Simulation summary

Compound & System & Functional & Remark & Result \\
\hline
wurtzite-type CoO(0001) surface with a bridging OH coverage of 5.7 nm⁻² (model of the native oxide of Co) & reaction O-H* + MoO2Cl2 → O-MoO2Cl* + HCl, in-plane cell area 1.40 nm², pressure of the gas 10 Pa & transition-state theory on r²SCAN+rVV10 & this method missed its lab check on sticking probabilities; a lower path may exist; a structure isn't fully relaxed; other bonds change too & lg of the reactive collision probability at the surface at 250 °C 0.0 \\
the gas-phase reaction MoEt6 + H2O → MoEt5(OH) + C2H6 & - & PBE0-D3(BJ) & not checked against measurements; the barrier from the reactants' complex may be much higher & Δ‡H (one step, 298 K, from separated reactants) 64.9 kJ mol⁻¹; entropy change from separated reactants to the transition state of one step (298 K, 1 bar) -159 J/(mol K) \\